Calculated properties

Crystal	Symmetry	Case	Functional	E_ZPL (hole capture, initial charge 0) [eV]	Relaxation energy for hole capture in charge state 0 [eV]	Average phonon energy ⟨ħω⟩ for hole trapping at a defect of charge 0 [meV]	Lower bound on the Huang–Rhys factor S for hole capture in charge state 0	Classical hole capture barrier from the configuration coordinate diagram (initial charge 0) [eV]	Eem (radiative h⁺ capture, initial charge 0) [eV]
Ca1 F8 In2	No. 12	Nd_Ca	r2SCAN with HSE06 band edges	5.77	2.17	44	49.4	1.49	3.60